DFT results

ZrSn2 (space group Fddd, no. 70)
functional: r2SCAN meta-GGA
volume per atom: 23 Å³ per atom